Simulation summary

Calculations on a neutral iron-on-gallium antisite (Fe(Ga)) in Fe1 Ga1 Mn1 Ru1 [#160] (32 atoms per supercell) with r²SCAN yield a density of states within about 0.4 eV of the Fermi level of 0.766 states/eV per atom, a spin polarisation near the Fermi level of -1.74 %, a net spin moment of the cell of 2.049 μB and a largest spin moment on one atom of 3.453 μB. With HSE12, we obtain for a neutral helium interstitial (He(i)) in Al1 Ga3 Zn3 [#148] (28 atoms per supercell) a density of states within about 0.4 eV of the Fermi level of 0.228 states/eV per atom. Calculations on a neutral H interstitial in GeS [Amm2] (24-atom cell) with LDA yield a density of states within about 0.4 eV of the Fermi level of 0.159 states/eV per atom. Calculations on P2 Sc1 Ti2 Zr1 [#107] with WC yield a density of states within about 0.4 eV of the Fermi level of 0.744 states/eV per atom. With GGA-PBEsol, we obtain for a tin atom occupying a gallium lattice site (Sn(Ga)) in Ga1 In1 Sc6 [#123] (1/4 substitution) a density of states within about 0.4 eV of the Fermi level of 1.389 states/eV per atom. With r²SCAN+SOC, we obtain for a neutral vacancy on the aluminum sublattice (V(Al)) (site 2 of 4) in Al8 Hf3 Nb1 [#160] (48 atoms per supercell) a density of states within about 0.4 eV of the Fermi level of 0.329 states/eV per atom. Calculations on a lead atom occupying an aluminum lattice site (Pb(Al)) in Ti2AlC MAX phase [#194] (with 25% lead) with r²SCAN yield a density of states within about 0.4 eV of the Fermi level of 0.374 states/eV per atom. Calculations on Mo4 V5 [#139] with GGA-PBEsol yield a density of states within about 0.4 eV of the Fermi level of 0.916 states/eV per atom. Calculations on an indium atom occupying a molybdenum lattice site (In(Mo)) (next to 2 Mo, 5 Se and 1 Te) in Mo2 Se3 Te1 [#6] (1/8 substitution) with LDA yield a density of states within about 0.4 eV of the Fermi level of 0.361 states/eV per atom. With vdW-DF, we obtain for a platinum atom occupying an iridium lattice site (Pt(Ir)) in Ir1 Y1 Zn1 [#63] (1/12 substitution) a density of states within about 0.4 eV of the Fermi level of 0.474 states/eV per atom. Calculations on a neutral vacancy on the arsenic sublattice (V(As)) (site 2 of 2) in As5 Ca8 S1 [#82] (28 atoms per supercell) with r²SCAN yield a density of states within about 0.4 eV of the Fermi level of 0.101 states/eV per atom. With GAM, we obtain for a niobium atom occupying a zirconium lattice site (Nb(Zr)) in Hf1 Mo1 Zn1 Zr1 [#99] (1/8 substitution) a density of states within about 0.4 eV of the Fermi level of 0.872 states/eV per atom.